Calculated properties

[harmonic transition-state theory on optB88-vdW//rev-vdW-DF2] the reaction CH3OH* → CH3O* + H* on Ru(0001) precovered with 5.9 CH3 per nm², 1.02 nm² cell (remark: the same calculation in rev-vdW-DF2 missed its lab check on clean surfaces' barriers): log10 of the forward rate coefficient in s⁻¹ at 200 °C = 9.0, log10 of the forward rate coefficient in s⁻¹ at 300 °C = 9.8, log10 of the forward rate coefficient in s⁻¹ at 400 °C = 10.3, 300 °C reverse rate constant per site at unit coverages, log10(k/s⁻¹) = 3.6
[harmonic transition-state theory on rev-vdW-DF2] the reaction IrF4* → IrF3* + F* on Ir(100) (remark: this method missed its lab check on barriers): log10 of the forward rate coefficient in s⁻¹ at 200 °C = 10.3, log10 of the forward rate coefficient in s⁻¹ at 300 °C = 10.8, log10 of the forward rate coefficient in s⁻¹ at 400 °C = 11.2, 300 °C reverse rate constant per site at unit coverages, log10(k/s⁻¹) = 4.0
[harmonic transition-state theory on rev-vdW-DF2] reaction Rh(Me-amd)(CO)2* → Rh(CO)2* + Me-amd* on Rh(111) precovered with 10.2 H per nm², 1.57 nm² cell, Me-amd: N,N'-dimethylacetamidinate (remark: this method missed its lab check on clean surfaces' barriers; a ligand is bound by another atom than usual; the barrier may be far too high, as the path may not begin at the reactant's lowest pose; DFT didn't follow the whole path; may be too fast, as any rise to the separated fragments isn't counted): log10 of the forward rate coefficient in s⁻¹ at 200 °C = 8.9, log10 of the forward rate coefficient in s⁻¹ at 300 °C = 9.5, log10 of the forward rate coefficient in s⁻¹ at 400 °C = 10.0
[harmonic transition-state theory on r2SCAN+rVV10//rev-vdW-DF2] splitting of Mo(CO)6* into Mo(CO)5* and CO* on the (321) face of molybdenum with preadsorbed oxygen at 10.8 × 10¹⁴ cm⁻², periodic surface cell of 1.67 square nanometres (remark: the same calculation in rev-vdW-DF2 missed its lab check on clean surfaces' barriers; an adsorbed state may be short-lived; the layer rearranges into a higher form than its reference, and a lower one may exist; may be too fast, as any rise to the separated fragments isn't counted): log10 of the forward rate coefficient in s⁻¹ at 200 °C = 10.0, log10 of the forward rate coefficient in s⁻¹ at 300 °C = 9.7, log10 of the forward rate coefficient in s⁻¹ at 400 °C = 9.5